First-principles data

Q: What does optB88-vdW//rev-vdW-DF2 give for AlH3(N(CH3)3) adsorbed on Ru(0001) precovered with 2.5 acac per nm² (1.59 nm² cell, acac: acetylacetonate) (remark: the same calculation in rev-vdW-DF2 missed its lab check on clean surfaces; it may split as it lands; the clean surface's cell may differ in width)?
A: The adsorption energy difference from the bare surface (positive if weaker) is 0.68 eV.

Task: estimate the r²SCAN+rVV10//rev-vdW-DF2 result for atomic H adsorbed on Rh(111) precovered with 2.5 Me-amd per nm² (1.57 nm² cell, Me-amd: N,N'-dimethylacetamidinate) (remark: the same calculation in rev-vdW-DF2 missed its lab check on clean surfaces; the slab's lower magnetic state isn't used; the clean surface's cell may differ in width).
Answer: adsorption energy difference from the bare surface (positive if weaker) 0.01 eV

Task: estimate the r²SCAN+rVV10//rev-vdW-DF2 result for HI on CH2CHCHCH2-precovered Mo(110) (1.8 CH2CHCHCH2/nm²) (surface cell area 1.12 nm²) (remark: the same calculation in rev-vdW-DF2 missed its lab check on clean surfaces; an adsorbed state may be short-lived; the layer has a lower arrangement that the search missed).
Answer: adsorption energy difference from the bare surface (positive if weaker) 0.07 eV

Q: What does r²SCAN+rVV10//rev-vdW-DF2 give for Ir(CH2CHCHCH2)Cp adsorbed on Ir(111) precovered with 1.9 (Cp) per nm² (surface cell area 1.61 nm²) (remark: the same calculation in rev-vdW-DF2 missed its lab check on clean surfaces; the layer has a lower arrangement that the search missed; it binds differently on the clean surface)?
A: The adsorption energy difference from the bare surface (positive if weaker) is 0.23 eV.